First-principles data

formula & space group & system & functional & remark & result \\
\hline
TiSn3S3Se5 & P3m1 & - & optPBE-vdW & doubtful & electron band mass 0.60 m_e \\
Sr4AsP11 & P1 & lattice parameters set to Ba4AsP11 values & DFT-PBEsol & - & lowest zone-centre optic mode frequency (negative when imaginary) 47.51 1/cm \\
Pb3S2Te & P-3m1 & - & AM05 & - & V/N 28.4 Å^3/atom \\
TaPdCu & P-6m2 & - & RPA@r2SCAN & - & enthalpy of formation -0.18 eV per atom \\
Be3ZnSe4 & Amm2 & - & DFT-PBEsol & without LO-TO splitting & highest-frequency Γ mode without LO–TO splitting 559 1/cm \\
Co2MnIn & Fm-3m & - & hybrid DFT (HSE06) & doubtful & vL (polycrystal) 4.634 km/s; polycrystalline shear wave velocity 2.751 km/s; elastic Debye temperature θD 364.1 K \\
Ca5OSe4 & I-4m2 & - & DFT-PBEsol & - & lowest zone-centre optic mode frequency (negative when imaginary) 24.39 1/cm; average ε∞ 4.198; mean long-wavelength refractive index 2.049; linear birefringence (e-ray index minus o-ray index) 0.016 \\
ZnPbP2 & I-42d & +3% equibiaxial strain in (001), other strain components zero & DFT (r2SCAN) & - & average nearest-neighbour interatomic distance 2.490 Å; distance from lead to the closest atom in its first coordination shell 2.665 Å; longest Pb–X distance (X = first-shell neighbor) 2.665 Å \\
Hf2ZrGa3Al6 & Fmmm & - & DFT-PBEsol & - & V/N 17.0 Å^3/atom \\
SrCo2As2 & I4/mmm & - & hybrid DFT (HSE06) & doubtful: it relaxed to a cell whose proportions differ from the given one's by over 8% & lowest zone-centre optic mode frequency (negative when imaginary) 125.9 1/cm \\
TiWSi & I4mm & - & hybrid DFT (HSE06) & - & average DOS within approximately ±0.2 eV of the Fermi level 0.293 states/eV per atom; mean carrier speed at the Fermi energy 4.828 10⁵ m/s \\
Sc6AlN7 & Immm & - & hybrid DFT (HSE06) & - & lowest zone-centre optic mode frequency (negative when imaginary) -70.76 1/cm \\
Ba2CaCl6 & P-62m & - & DFT (r2SCAN) & - & static εr 10.8 \\
TiRu2Ge & Fm-3m & +1.8% shear strain between [110] and [001] & DFT-PBEsol & - & lowest zone-centre optic mode frequency (negative when imaginary) 200.7 1/cm \\
ScBi2O4Br & P4/mmm & - & DFT-PBEsol & - & C13 35.92 GPa; C33 88.71 GPa; C44 26.86 GPa; ν_VRH 0.273; vL (polycrystal) 4.172 km/s; polycrystalline shear wave velocity 2.330 km/s \\
Mo2Ru4IrAl & R-3m & - & hybrid DFT (HSE06) & - & enthalpy of formation -0.25 eV per atom \\
Ti2W & I4/mmm & biaxially strained by +1.5% in the (001) plane & DFT (r2SCAN) & - & lowest zone-centre optic mode frequency (negative when imaginary) 155.4 1/cm \\
Ti4MoAl3 & P4/mmm & - & BEEF-vdW & - & average DOS within approximately ±0.2 eV of the Fermi level 0.789 states/eV per atom \\
CuZn3Te4 & P-43m & - & hybrid DFT (HSE06) & - & calculated Eg 0.00 eV \\
MgCuZnCdSe4 & I-4 & - & MACE-MPA-0 (machine-learned potential) & - & K0 45 GPa \\
Sb2Se2Te & R3m & +1.2% strain applied along the [1-100] axis & rVV10 & without LO-TO splitting & highest-frequency Γ mode without LO–TO splitting 176 1/cm \\
stannane & I-43m & - & mTASK & - & calculated lowest direct band-gap energy E_dir 9.300 eV \\
YScCu & I4mm & lattice parameters set to YScAg values & LAK & - & magnetization M 0.00 μB per atom \\
Ba4LiZn & P4/mmm & - & PET-OMat-S (machine-learned potential) & - & shear modulus (VRH average) 7.18 GPa; VRH Young's modulus 17.43 GPa; C11 21.24 GPa; C12 4.60 GPa; C13 6.02 GPa; C33 16.05 GPa \\